{"formula": "Zr5Te6", "sg": "P-3m1", "case": "Ru substituting for Zr (site 1 of 4), 1 in 15", "xc": "r2SCAN", "mean density of states in a window of roughly ±0.4 eV centred on EF [states/eV per atom]": 0.635}
{"formula": "VRh3", "sg": "No. 194", "case": "neutral Rh vacancy defect (Va(Rh)), supercell of 24 atoms", "xc": "MVS", "mean density of states in a window of roughly ±0.4 eV centred on EF [states/eV per atom]": 0.884}